## antimony oxybromide [C2/m]
r²SCAN with spin–orbit coupling results
valence-band spin splitting Δ_v: 0.00 meV
valence-band spin-splitting constant: 0.00 eV Å
spin-orbit-induced spin splitting in the conduction band: 0.00 meV
k-linear conduction-band spin-splitting coefficient: 0.00 eV Å

## Zr2Pt2SnGe [Pm]
r²SCAN results
K/G: 2.21
compressional wave velocity: 4.85 km/s
shear wave velocity: 2.58 km/s
mean acoustic wave velocity: 2.88 km/s
θ_D: 313 K
minimum phonon thermal conductivity: 0.74 W/(m K)

## Sr2MgNi4Ge3 [P-4m2]
r²SCAN results
magnitude of the Mg quadrupole coupling constant: 3.57 MHz
max. NQR freq. (Mg): 1.07 MHz

## K2BaBr6 [P-1]
r²SCAN+rVV10 shifted to the HSE06 gap results
index of refraction at 589 nm along a principal axis tilted 34° from a: 1.74
refractive index at 589 nm at 53° to the c axis: 1.75
principal refractive index at 589 nm (53° from b): 2.94

## Cu2ScTe3 [P21/m]
r²SCAN+rVV10 results
R at λ = 450 nm: 35 %
R at λ = 550 nm: 30 %
R at λ = 633 nm: 26 %
R at λ = 650 nm: 25 %

## V2MoAu [P4/nmm]
r²SCAN results
mean interband ε″ (800–2500 nm): 60

## WNi4Ir [F-43m]
r²SCAN results
EFG V_zz (W): 0.00 ×10²¹ V/m²
EFG V_zz (Ni): -0.81 ×10²¹ V/m²
EFG asymmetry parameter η at the Ni site: 0.00
magnitude of the Ni quadrupole coupling constant: 3.19 MHz
max. NQR freq. (Ni): 1.60 MHz
EFG V_zz (Ir): 0.00 ×10²¹ V/m²

## CaZnCoF6 [P-31c]
r²SCAN+U results
conduction-band effective mass parallel to the ab plane: 44 m₀